{"compound": "NiAs-type CrSe", "space_group": "P63/mmc", "method": "DFT (r2SCAN)", "magnetic moment [Bohr magnetons per atom]": 2.00}
{"compound": "mitscherlichite (K2CuCl4·2H2O)", "system": "(101) facet, H-terminated, with Cl beneath", "method": "DFT (r2SCAN)", "γ_surf [J m⁻²]": 0.20}
{"compound": "Cu2CdSiSeS3", "space_group": "Cm", "system": "Li on Cd's site, in the growth that favours it most", "method": "r2SCAN with HSE06 band edges", "defect formation energy at mid-gap [eV]": -0.11}
{"compound": "Bi4(P2Se6)3", "space_group": "P-1", "system": "Br_Se center, site 2i at 0.17 0.78 0.3", "method": "DD-RSH-CAM", "trap level Et − Ev (1+/1−) [eV]": 1.59, "trap depth Ec − Et (1+/1−) [eV]": 0.56}
{"compound": "SrCaAuBi", "space_group": "F-43m", "system": "(110) facet, SrCaAuBi-terminated, with SrCaAuBi beneath, from the bulk band edges", "method": "hybrid DFT (HSE06)", "ionization potential [eV]": 3.23}
{"compound": "Sm(SeO3)Cl", "space_group": "Pnma", "system": "C_O center, site 4c at 0.25 0.25 0.81", "method": "r2SCAN with HSE06 band edges", "remark": "further charges may be stable; 4f levels left out", "trap level Et − Ev (3+/2+) [eV]": 0.82, "trap depth Ec − Et (3+/2+) [eV]": 5.22, "trap level Et − Ev (2+/1+) [eV]": 1.97, "trap depth Ec − Et (2+/1+) [eV]": 4.07, "trap level Et − Ev (1+/0) [eV]": 3.06, "trap depth Ec − Et (1+/0) [eV]": 2.99}
{"compound": "rhombohedral YOF", "space_group": "R-3m", "system": "interstitial Mo", "method": "hybrid DFT (HSE06)", "remark": "further charges may be stable", "ZPL position for hole capture by a center of charge +1 [eV]": 4.14, "Franck-Condon shift dFC for capture of a hole by a center of charge +1 [eV]": 1.23, "mean phonon energy of the q → q + 1 hole-capture transition with q = +1 [meV]": 48, "lower limit of the Huang-Rhys parameter for hole capture at q = +1": 25.5, "classical barrier for nonradiative hole capture in charge state +1 [eV]": 1.72, "emission maximum assuming radiative hole capture by a center of charge +1 [eV]": 2.91}
{"compound": "Nb6RhPd", "space_group": "Pm-3", "system": "(111) facet, terminated by half a plane of Pd, with 3 Nb beneath", "method": "DFT (r2SCAN)", "γ_surf [J m⁻²]": 2.55}